Simulation summary

bare (101̄0) surface of GaN, ordered monolayer of the thiol C7H8S (R-SH → RS* + H*, R = benzyl, H* on a surface anion), 2.43 molecules per nm², 2 per cell / rev-vdW-DF2 (remark: this kind of calculation missed its lab check; such changes were mostly too negative) / surface-dipole contribution to the work function change on coating (vacuum-level step, no band bending) -0.36 eV